First-principles data

Formula & Space group & Method & Computed Eg [eV] \\
\hline
Al3Bi5Br12 & R-3c, #167 & HSE06 hybrid DFT & 2.19 \\
Cd5OS4 & I-4m2, #119 & HSE06 hybrid DFT & 1.80 \\
NaAlO2 (sodium metaaluminate) & Pna2_1, #33 & DD-r²SCANH & 8.18 \\
Ca2SrP2 & P-3m1, #164 & r2SCAN meta-GGA & 1.99 \\